DFT-PBEsol run on PdPtSi2 (Pmn21), 2 + 2 superlattice finished: average distance d_avg from Pt to the 10 nearest atoms = 2.663 Å
DFT-PBEsol run on Pt2Ni2GeSi3 (Pm) finished: average distance d_avg from Pt to the 10 nearest atoms = 2.634 Å
DFT-PBE run on Ni4PtGeSi2 (Pmm2), superlattice with a 2 + 2 repeat finished: average distance d_avg from Pt to the 10 nearest atoms = 2.609 Å
DFT-PBE run on NiPtPd2Si4 (Pm), superlattice with a 1 + 1 repeat finished: average distance d_avg from Pt to the 10 nearest atoms = 2.647 Å, average distance d_avg from Ni to the 10 nearest atoms = 2.593 Å